DFT results

Task: estimate the PBEsol on HSE06 geometries result for the hafnium–nitrogen complex (Hf_Al–N_i) in 2H-AlN (charge +1, spin 1/2, about C1 symmetry, nucleus: Al with 4 N at 1.86 to 1.89 Å, 5.21 Å from the atom with the most spin) (remark: the isotropic part lacks core polarization).
Answer: ²⁷Al isotropic hyperfine coupling constant 8.18 MHz and b(²⁷Al) = (A∥ − A_iso)/2 1.16 MHz